Computed values

At the r²SCAN level, CaLa3Fe in #221 shows a reflectivity at 450 nm of 55 %, a reflectivity at 550 nm of 59 %, a reflectivity at 633 nm of 59 % and a reflectivity at 650 nm of 58 %.
At the r²SCAN level, CrAu6Ga in #69 shows a net magnetization of 0.00 Bohr magnetons per atom.
At the r2SCAN+rVV10 level, C12H18Cu4I4N4 in #2 shows an average N Bader charge of -1.32 e, an average H Bader charge of 0.05 e, an average Cu Bader charge of 0.41 e, an average C Bader charge of 0.36 e and an average I Bader charge of -0.42 e.
At the r²SCAN level, KAsO3 in #60 shows a shortest As–O bond length of 1.63 Å and a shortest K–O bond length of 2.76 Å.